Computed values

Compound  Symmetry  Theory  DOS at EF [per eV per atom]
La8MgAg2  C2/m, No. 12  DFT (r2SCAN)  1.04